Simulation summary

Within HSE06, a Na substitutional on Zr (Na_Zr) in hafnium zirconate in No. 4 (atomically ordered alloy) (remark: this charge state isn't settled) is found to have a shortest Na–O separation, defect charge +1 of 2.08 angstrom, a Na displacement from the ideal lattice site, charge state +1 of 0.33 angstrom, a shortest Na–O separation, defect charge 0 of 2.07 angstrom, a Na displacement from the ideal lattice site, charge state 0 of 0.29 angstrom, a shortest Na–O separation, defect charge -1 of 2.08 angstrom and a Na displacement from the ideal lattice site, charge state -1 of 0.25 angstrom.

Within transition-state theory on r2SCAN+rVV10, tricarbonyl(cycloheptatriene)molybdenum adsorbed on amorphous Al2O3 with 7.2 OH per nm² (1.11 nm² cell) (remark: not checked against measurements; one patch of a glass that a learned potential made; the slab has a lower form) is found to have an Arrhenius activation energy of molecular desorption at 250 °C of 1.06 eV, a log10(ν_des / s⁻¹) for desorption of the intact molecule at 250 °C of 18.9, a log10 of the molecular desorption rate constant in s⁻¹ at 150 °C of 6.3, a log10 of the molecular desorption rate constant in s⁻¹ at 250 °C of 8.7, a log10 of the molecular desorption rate constant in s⁻¹ at 350 °C of 10.3 and a log10 of the molecular desorption rate constant in s⁻¹ at 450 °C of 11.5.

the Σ59 (553)[1-10] symmetric tilt grain boundary in fcc Rh was studied in r2SCAN, where its minimum Rh–Rh separation equals 2.47 angstrom.

Within TASK on r2SCAN geometries, R3m InGaZnO₄ with 25% of the Zn atoms replaced by W (3.1×10²¹ cm⁻³) (periodically doped crystal, Ga and Zn segregated by layer, neutral dopants in a Cs configuration, cell held at the pristine r2SCAN size and shape, no spin-orbit interaction) (remark: not checked against measurements; another form is close in energy, and other methods may prefer it; its carriers are neither clearly free nor bound; the conduction band edge is ill-defined) is found to have a doping-induced shift of the lowest sublevel of the split conduction band edge (majority spin) of -0.617 eV, a share of spectral weight held by the lowest level resulting from the splitting of the majority-spin CBM of 67 %, a doping-induced shift of the second-lowest majority-spin CBM sublevel of 0.003 eV, a spectral weight of the second-lowest level into which the conduction band edge splits (majority spin) of 19 %, a shift on doping of the third-lowest level into which the conduction band edge splits (majority spin) of 1.087 eV and a spectral weight of the third-lowest level into which the conduction band edge splits (majority spin) of 12 %.

Within rev-vdW-DF2, the reaction TaCl5(g) + 9/2 SiH4(g) → TaSi2(s) + 5/2 SiCl2(g) + 9 H2(g) (remark: this method missed its lab check, putting depositions too far uphill) is found to have an E_elec(products) − E_elec(reactants) of 1.67 eV, a Gibbs free energy of reaction at 200 °C and 1 bar partial pressure of each gas of -2.10 eV, a Gibbs free energy of reaction at 300 °C and 1 bar partial pressure of each gas of -2.80 eV and a Gibbs free energy of reaction at 400 °C and 1 bar partial pressure of each gas of -3.53 eV.

the isolated neutral Cl–Bi diatomic system (lowest-energy electronic solution found, head-on encounter, energy as ECM) was studied in scalar-relativistic CCSD(T) (remark: not checked against measurements), where its classical turning point at 300 eV equals 0.877 angstrom, its classical turning point at 1000 eV equals 0.629 angstrom and its classical turning point at 3000 eV equals 0.4378 angstrom.

Within HSE06, a-InGaZnO₄:O_i (at a site where it rests at charge 0 as a peroxide ion, with O bonded to Ga at 2.00 Å, Zn at 2.28 Å, and O bonded to Ga at 1.93 Å, Zn at 2.14 Å, In at 2.43 Å, Fermi level at the conduction band minimum, against ½O2) (remark: a learned potential made the glass; not checked against measurements, and a related check on crystals missed; one site in one model) is found to have a formation energy in charge state 0 of 0.80 eV.

the reaction of Al(CH₃)₃ with HI to form Al(CH₃)₂I and CH₄ in the gas phase was studied in ωB97X-D3(BJ), where its singlet TS entropy relative to isolated reactants (T = 298 K, p = 1 bar) equals -144.6 J/(mol K) and its zero-point energy correction to the activation enthalpy from separated reactants (singlet pathway) equals 4.0 kJ/mol.

Within ωB97M-V//r2SCAN+rVV10, the reaction SiH2Cl2(g) + H* → SiHCl2* + H2(g) (exchange with a surface group; the two bonds swap partners) at a surface Ge atom on H-covered Ge(110) (1.36 nm² cell) (remark: not checked against measurements) is found to have an adsorption energy of the reactant before it reacts (negative values mean binding) of -0.28 eV, a reaction energy from separated reactants to separated products of -0.33 eV, a reaction energy excluding product desorption (separated reactants to adsorbed products) of -0.38 eV and a desorption energy of the gaseous product of 0.05 eV.

Within CCSD(T)//ωB97X-D3(BJ), the gas-phase dissociative electron attachment e⁻ + CdMe → Cd + CH3⁻ (remark: not checked against measurements) is found to have a 0 K thermochemical threshold energy of 0.29 eV.

Within r2SCAN, N at the W(001)/TiN(001) coincidence interface (most stable interstitial site, 0.80 nm² per solute atom, 8:9 coincidence of surface unit cells, 45° in-plane rotation, strain in TiN of -0.2% and -0.2%) (remark: not checked against measurements; an idealized interface, with no sites tried inside the TiN) is found to have a segregation energy relative to an interstitial site in bulk W (negative = favorable segregation) of -3.39 eV.

Within PBEsol on HSE06 geometries, a Cu substitutional on Si (Cu_Si) in sinoite (disilicon dinitride oxide) (charge -2, spin 1/2, about C1 symmetry, nucleus: O with 1 Si at 1.57 Å and 1 Cu at 1.85 Å, 1.85 Å from the atom with the most spin) is found to have an a_iso(¹⁷O) of -29.3 MHz, an anisotropic ¹⁷O hyperfine coupling constant b (A∥ = a + 2b) of -14.3 MHz, a quadrupolar coupling constant χ of oxygen-17 of -3.00 MHz and a Voronoi atomic spin population ρ of 0.087 electrons.

Within r2SCAN + a Boltzmann size-effect model, B2 ScCu in Pm-3m (averaged over orientations, single crystal with fully diffuse surfaces) (remark: not checked against measurements; its bulk resistivity comes from a calculation that missed its lab check) is found to have a thin-film resistivity at 295 K and 5 nm thickness of 31.9 μΩ-cm, a thin-film resistivity at 295 K and 10 nm thickness of 27.0 μΩ-cm, a thin-film resistivity at 295 K and 20 nm thickness of 24.6 μΩ-cm and a thin-film resistivity at 295 K and 50 nm thickness of 23.4 μΩ-cm.

Within HSE06, a Pd interstitial (Pdᵢ) in α-trisilicon tetranitride in No. 159 (remark: a lower state may be missing; less sure for a partly filled d or f shell; the host's gap may be too narrow; this method missed its lab check) is found to have a (+/0) charge transition level above the VBM of 2.10 eV, a (+/0) charge transition level below the CBM of 4.04 eV, a (0/2-) charge transition level above the VBM of 5.31 eV and a (0/2-) charge transition level below the CBM of 0.82 eV.

Mg on Si's site next to N on O's site in α-quartz SiO2 in P3221 (charge -1, spin 1, about C1 symmetry, nucleus: O with 2 Si at 1.60 to 1.62 Å, 2.71 Å from the atom with the most spin) was studied in PBEsol on HSE06 geometries, where its a_iso(¹⁷O) equals -3.99 MHz, its anisotropic ¹⁷O hyperfine coupling constant b (A∥ = a + 2b) equals -1.42 MHz, its quadrupolar coupling constant χ of oxygen-17 equals -4.82 MHz and its Voronoi atomic spin population ρ equals 0.021 electrons.

Within LAK, wolfram in No. 229 (at the r2SCAN equilibrium geometry) is found to have a Sharvin conductance per unit area through the (001) plane of 0.781 ×10¹⁵ S/m², a Sharvin conductance per unit area through the (110) plane of 0.698 ×10¹⁵ S/m² and a Sharvin conductance per unit area through the (111) plane of 0.736 ×10¹⁵ S/m².

Within r2SCAN with HSE06 band edges, a Hf substitutional on Li (Hf_Li) in ferroelectric lithium metaniobate in No. 161 (remark: a further charge may be stable) is found to have a highest stable charge state of 3 e and a minimum stable charge q_min of 2 e.

an isolated pair of neutral Fe and Te atoms (lowest electronic state found, relative to the separate atoms) was studied in scalar-relativistic Hartree-Fock (remark: not checked against measurements), where its potential energy of interaction with the atoms 1.3 Å apart equals 49.00 eV, its potential energy of interaction with the atoms 1.4 Å apart equals 32.91 eV, its potential energy of interaction with the atoms 1.5 Å apart equals 21.68 eV, its potential energy of interaction with the atoms 1.6 Å apart equals 14.14 eV, its potential energy of interaction with the atoms 1.8 Å apart equals 5.637 eV and its potential energy of interaction with the atoms 2 Å apart equals 1.800 eV.

Within optB88-vdW//rev-vdW-DF2, Al(CH₃CH(CH₂)CH₃)2Br on the Al termination of Al₃Ti(110) (remark: the same calculation in rev-vdW-DF2 missed its lab check on binding energies; some starts fell apart, so it may be short-lived) is found to have an adsorption free energy in the harmonic approximation at 200 °C and 10 Pa of 0.05 eV, an adsorption free energy in the harmonic approximation at 300 °C and 10 Pa of 0.36 eV and an adsorption free energy in the harmonic approximation at 400 °C and 10 Pa of 0.66 eV.

An Al atom (bonded to 1 H at 1.61 Å and 4 O at 1.79 to 1.96 Å; bonded to the added H; 1.1 Å into the amorphous Al2O3 from the interface) at interstitial H (charge -1; 2.0 Å into the amorphous Al2O3 from the interface) in a stack of bilayer of a-ZrO₂ on top of a-Al₂O₃ was studied in PBEsol ΔSCF on HSE06 geometries (remark: atoms' shifts narrowly missed their lab check; one small model of the interface; includes a wider rearrangement of the stack; the frozen core made Al's shifts 12% off in test molecules), where its Al 2p CLS vs. the same atom with the defect absent equals -0.97 eV, its initial-state Al 2p binding energy shift relative to the same atom in the defect-free structure equals -0.85 eV and its Al 2p chemical shift due to final-state effects, relative to the same atom in the defect-free system equals -0.12 eV.

the first transition state in the aqueous oxidation of the Si-Si bond of Si(OSiH3)(SiH3)(OH)-SiH3 (a cluster model of silicon with oxygen) by peracetic acid (3 further explicit waters, etchant at 1 mol/L, multistep oxidation; at this point: Si-O forms and 3 H transfers) was studied in ωB97M-V/SMD//B3LYP-D4, where its Wiberg bond index of the Si–Si bond to the leaving group equals 0.88, its q_IAO(central Si) equals 1.09 e, its IAO partial charge of the leaving silicon atom equals 0.30 e and its Wiberg index for the partially formed Si-O bond equals 0.40.

Within PBEsol, F in an interstitial site at the commensurate MoSi₂(110)/TiN(111) interface, MoSi₂ in its tetragonal form and TiN with Ti termination (A = 0.71 nm² per solute, coincidence lattice of 4:9 surface meshes, azimuthal rotation 0.1°, TiN strained by 0.9% and 0.6%) (remark: the same calculation in r2SCAN missed its lab check; an idealized interface, with no sites tried inside the TiN; the conductor would break within itself first) is found to have a Δ(2γ_int) per solute atom in the Rice-Wang model, solute on the MoSi₂ fracture surface (negative = embrittling) of -2.16 eV.

Within r2SCAN, amorphous In-Zn oxide (In:Zn = 1:3) (remark: a learned potential made the glass; sensitive to soft modes) is found to have an ionic part of the static dielectric constant of 9.3.

A vacancy of In in bixbyite In2O3 in Ia-3 (on the In site with 6 O neighbours at a mean 2.19 Å, net spin 1 μB at charge 0 and 0 μB at charge -1) was studied in DD-r2SCAN (remark: one charge is never the lowest (negative U)), where its ΔQ (0/-1) equals 3.42 amu^½ Å and its maximum displacement of any atom between the q = 0 and q = -1 geometries equals 0.13 angstrom.